DFT results

| Crystal | Symmetry | Functional | Offset of the lowest direct bandgap above the fundamental bandgap (HSE06 hybrid functional with spin–orbit interaction) [eV] | Spin–orbit lowering of the HSE06 gap Eg [eV] |
|---|---|---|---|---|
| Ge7As | P-3m1 | HSE06 with spin-orbit coupling | 0.44 | 0.00 |
| Li3Nb2VO6 | Cmcm | HSE06 with spin-orbit coupling | 0.00 | 0.00 |